Simulation summary

- HfMn2F12 (R-3): r2SCAN+U mass that the first step gives off as F2 7.4 %